DFT results

crystal & space group & system & method & remark & E_surf [J/m^2] \\
\hline
cubic Pd6FeNa (331) surface & Fm-3m & - & r²SCAN & - & 1.41 \\
orthorhombic NiLi2O2 (131) surface & Cmc21 & - & r²SCAN+U & - & 1.08 \\
monoclinic Al2InBeSiN5 (10-1) surface & P21 & - & r²SCAN & - & 2.04 \\
tetragonal Cs2SbBrCl5 (112) surface & I41/amd & - & r²SCAN & - & 0.08 \\
D03 GaFe3 (311) surface & Fm-3m & - & r²SCAN & - & 1.92 \\
cubic Ti3AlTbCa3O12 (211) surface & Ia-3 & - & r²SCAN & may be polar & 1.51 \\
monoclinic Mn8Ba8O21 (201) surface & C2 & - & r²SCAN & - & 1.05 \\
orthorhombic Al3FeZnCu2Te8 (001) surface & Cmm2 & - & r²SCAN+rVV10 & may be polar & 0.41 \\
trigonal PoTeSe (01-13) surface & P3m1 & - & r²SCAN+rVV10 & - & 0.36 \\
trigonal GaRhMn (11-20) surface & P3m1 & - & r²SCAN & - & 1.46 \\
monoclinic Ba2S2O8 (111) surface & Pm & - & r²SCAN & perhaps lowered by a distortion & 0.30 \\
orthorhombic SnPdRh (010) surface & Pnma & - & r²SCAN & - & 1.46 \\
TaSiN2H & P3m1 & (01-12) surface & r²SCAN+rVV10 & - & 2.18 \\
Zn6Mn2As2Te5 & I-4m2 & (100) surface & r²SCAN+rVV10 & - & 0.59 \\
V3CoNi2Si3 & P21/c & (011) surface & r²SCAN & - & 2.55 \\
CoAl2 & Fm-3m & (111) surface, no spin & r²SCAN & - & 1.57 \\
Zn2Ti3O8 & P-4 & (101) surface & r²SCAN & may be polar & 1.23 \\
Sc3Co4Pd2In3 & I4/mmm & (101) surface & r²SCAN & - & 1.71 \\
orthorhombic B6O3N4 (100) surface & Fdd2 & - & r²SCAN & - & 3.07 \\
Mn3Pd & Pmmn & (010) surface & r²SCAN & - & 1.70 \\
orthorhombic Zn2Ca3S5 (100) surface & Pnma & - & r²SCAN & - & 0.45 \\
Ti5Mn2Pd3 & R-3m & (10-11) surface & r²SCAN & perhaps lowered by a distortion & 1.77 \\
cubic BiTlSe2 (210) surface & Fd-3m & - & r²SCAN+rVV10 & - & 0.42 \\
orthorhombic Cr2P (112) surface & Pnma & - & GGA-PBEsol & - & 2.18 \\